Calculations on Pd5Ti2Zr (space group Imm2, #44) with optPBE-vdW yield an electronic density of states near the Fermi level (within about 0.4 eV) of 0.752 states/eV per atom.

Calculations on In7Pb5 (space group Pmm2) (+2.25% biaxial strain in the (001) plane) with HSE06 yield an electronic density of states near the Fermi level (within about 0.4 eV) of 0.440 states/eV per atom and a mean biaxial stress (tension positive) of 0.611 GPa.

Calculations on TiFePtZn (space group F-43m) with AM05 yield an electronic density of states near the Fermi level (within about 0.4 eV) of 0.402 states/eV per atom.

With r2SCAN+D3(BJ), we obtain for C18H8N4Te2 (space group C2/m, #12) (-1% biaxial strain in the (001) plane) an electronic density of states near the Fermi level (within about 0.4 eV) of 0.131 states/eV per atom, a strain energy per atom of 0.282 meV per atom and a mean biaxial stress (tension positive) of -0.436 GPa.

Calculations on VNb4B6 (space group Cmmm, #65) with MS0 yield an electronic density of states near the Fermi level (within about 0.4 eV) of 0.313 states/eV per atom.

With TASK, we obtain for ordered CuGaSe1.75Te0.25 (space group P3m1, #156) an electronic density of states near the Fermi level (within about 0.4 eV) of 0.462 states/eV per atom.

With SOGGA, we obtain for NbSTe (space group Cm) (at 1.5 GPa) (remark: doubtful: the average over energy may be far from the value at the Fermi level itself, and can even change the other way) an electronic density of states near the Fermi level (within about 0.4 eV) of 0.715 states/eV per atom.

With BLYP, we obtain for ordered Sr1.5Ca0.5Au3Ag (space group F222, #22) an electronic density of states near the Fermi level (within about 0.4 eV) of 0.354 states/eV per atom.